With DD-r2SCAN, we obtain for a H–vacancy defect pair (H_i–V_Si) in 4H-SiC (quasi-cubic Si site, spin moment 1 μB in charge state -2 and 0 μB in charge state -3) (remark: such values missed their lab check) a relaxation energy (charge -2, from the geometry of charge -3) of 0.39 eV, a Huang Rhys factor (charge -2, from the geometry of charge -3) of 5.3, an effective phonon energy (charge -2, along the -2/-3 configuration coordinate) of 66 meV, a relaxation energy (charge -3, from the geometry of charge -2) of 0.43 eV, a Huang Rhys factor (charge -3, from the geometry of charge -2) of 5.6 and an effective phonon energy (charge -3, along the -2/-3 configuration coordinate) of 71 meV.
Calculations on F on O's site next to Mg on Si's site in alpha-quartz SiO2 [P3221] (net spin 1 μB at charge +2 and 0 μB at charge +1) with DD-r2SCAN (remark: it has rearranged away from the named sites; such values missed their lab check) yield a relaxation energy (charge +2, from the geometry of charge +1) of 1.64 eV, a Huang Rhys factor (charge +2, from the geometry of charge +1) of 36, an effective phonon energy (charge +2, along the +2/+1 configuration coordinate) of 40 meV, a relaxation energy (charge +1, from the geometry of charge +2) of 1.78 eV, a Huang Rhys factor (charge +1, from the geometry of charge +2) of 33 and an effective phonon energy (charge +1, along the +2/+1 configuration coordinate) of 47 meV.
With HSE06, we obtain for the Pt interstitial (Pt_i) in alpha-Al2O3 (spin magnetic moments of 0 and 1 μB in charge states 0 and -1, respectively, metastable in charge state 0) (remark: one charge is never the lowest (negative U); from an extrapolated curve; such values missed their lab check) a relaxation energy (charge -1, from the geometry of charge 0) of 2.27 eV.
Calculations on Re on a lattice site (ReSi) in diamond cubic Si with DD-RSH-CAM (remark: unreliable, as a larger cell changes the relaxation energy greatly) yield a relaxation energy (electron capture at charge 0) of 0.12 eV.
With HISS, we obtain for a vacancy–Sc defect pair (VO–ScHf) in monoclinic HfO2 [P2_1/c, no. 14] (O site with Hf coordination number 4 and average bond distance 2.20 Å, supercell moment 0 μB for charge -1, 1 μB for charge -2) (remark: the pair isn't bound at some charges; from an extrapolated curve; such values missed their lab check) a relaxation energy (charge -2, from the geometry of charge -1) of 0.74 eV and a Huang Rhys factor (charge -2, from the geometry of charge -1) of 19.
With r2SCAN, we obtain for Zn on Ga's site next to a vacancy of Ga in wurtzite GaN [P63mc] (net spin 2 μB at charge 0 and 3 μB at charge -1, in a metastable form at charge 0) (remark: the same atoms are lower as another defect; may be a broken-symmetry spin state; the spin is unsure; such values missed their lab check) a relaxation energy (charge 0, from the geometry of charge -1) of 0.31 eV, a Huang Rhys factor (charge 0, from the geometry of charge -1) of 7.1, an effective phonon energy (charge 0, along the 0/-1 configuration coordinate) of 30 meV, a relaxation energy (charge -1, from the geometry of charge 0) of 0.32 eV, a Huang Rhys factor (charge -1, from the geometry of charge 0) of 7.3 and an effective phonon energy (charge -1, along the 0/-1 configuration coordinate) of 31 meV.
Calculations on As on the O site (AsO) in bixbyite In2O3 [Ia-3, no. 206] (spin magnetic moments of 0 and 1 μB in charge states +3 and +2, respectively, metastable in charge state +3) with r2SCAN (remark: it has rearranged away from the named sites; a lower electronic state was found; one charge is never the lowest (negative U); from an extrapolated curve; such values missed their lab check) yield a relaxation energy (charge +2, from the geometry of charge +3) of 1.50 eV.
Calculations on Cd on C's site in C [Fd-3m] (net spin 1 μB at charge -1 and 0 μB at charge -2) with DD-r2SCAN (remark: such values missed their lab check) yield a relaxation energy (charge -1, from the geometry of charge -2) of 0.11 eV, a Huang Rhys factor (charge -1, from the geometry of charge -2) of 1.9, an effective phonon energy (charge -1, along the -1/-2 configuration coordinate) of 57 meV, a relaxation energy (charge -2, from the geometry of charge -1) of 0.11 eV, a Huang Rhys factor (charge -2, from the geometry of charge -1) of 1.9 and an effective phonon energy (charge -2, along the -1/-2 configuration coordinate) of 58 meV.